{"formula": "Nb3Si2", "sg": "P4/mbm, #127", "case": "point defect Mn_{Si}, 1 out of 12", "xc": "r2SCAN meta-GGA", "substitution energy [eV]": 1.65}
{"formula": "NaFeH3(11-20) surface", "sg": "P6_3/mmc, #194", "case": "thickness t = 10.0 Å", "xc": "DFT (PBEsol)", "D(E) averaged from about 0.2 eV below to about 0.2 eV above E_F [states/eV per atom]": 0.468, "spin polarisation in the vicinity of the Fermi level [%]": -66.17, "maximum atom-resolved spin moment [Bohr magnetons]": 1.599}